[BEEF-vdW] tetragonal U2Ni2In (P4/mbm) (remark: doubtful: the average over energy may be far from the value at the Fermi level itself, and can even change the other way): spin polarisation of the electronic states near the Fermi level = 61.60 %
[GGA-PBEsol] tetragonal Ti3Fe4Ga (P4/mmm), neutral V_Ti (14-fold site), 32-atom cell: spin polarisation of the electronic states near the Fermi level = -31.93 %, net spin magnetic moment per cell = 4.912 μ_B, largest on-site spin moment = 1.224 μ_B